DFT results

| Formula | Symmetry | Theory | Wavelength (dip in reflectance) [nm] | Reflectance (dip in reflectance) [%] |
|---|---|---|---|---|
| MoMnSb | F-43m | r2SCAN meta-GGA | 420 | 46 |